DFT results

Compound & Symmetry & Functional & Remark & E_mix (ref. CsRbV2N4 and CsRbNb2N4, both F-43m) [meV atom⁻¹] \\
\hline
CsRbNbVN4 & F-43m & LDA & doubtful: the cell and its end members may not have kept one structure & 6.437 \\